{"compound": "β-Si3N4", "system": "oxygen-hafnium pair (O(N)–Hf(Si)), charge -3, on the N site with 3 Si at 1.73 to 1.74 Å, atom: Si with 1 O at 1.65 Å and 3 N at 1.75 Å, 1.6 Å from the defect", "method": "r²SCAN", "net Bader charge on Si in the ground state [e]": 3.08, "shift in the QTAIM atomic charge of Si from its value in the defect-free crystal [e]": 0.00}